Calculated properties

formula & space group & system & method & remark & result \\
\hline
gas-phase ion-pair formation e⁻ + TaCl3(NEtMe) → TaCl3⁻ + NEtMe⁺ (rearranged) + e⁻ & - & - & ωB97M-V//ωB97X-D3(BJ) & not checked against measurements; a ground state's spin is unsure & thermodynamic energy threshold E_thr at 0 K 7.65 eV \\
S/Ir(111) with 15.7 S atoms nm⁻² adsorbed on the originally clean surface & - & 0.76 nm² surface cell & RPBE//r²SCAN+rVV10 & a rebuilt layer, which a real surface needn't reach; r2SCAN+rVV10 missed its lab check on level shifts & work function (WF) 5.25 eV; ΔWF vs. unmodified surface -0.11 eV \\
titanium monosilicide (TiSi) & Pnma, orthorhombic & isolated 0.18 nm thick (010) slab, 1 ML thick & RPBE on rescaled r²SCAN geometries & partly reconstructed from the ideal cut; functionals differ widely on its moments & calculated E_g 0.13 eV \\
SiMe3(NMe2) adsorbed on fluorinated anatase TiO2(101), with 5.2 terminal F and 5.2 bridging F per nm² & - & molecularly adsorbed at 0.86 per nm² & r²SCAN+rVV10 & the gap nearly closes, so it's sensitive to the cell and method & deformation energy of the substrate 0.20 eV; adsorbate strain energy (distortion/interaction analysis) 0.12 eV; interaction energy between the deformed adsorbate and the deformed surface -1.18 eV; E_ads,nl (nonlocal dispersion part of the adsorption energy) -0.38 eV \\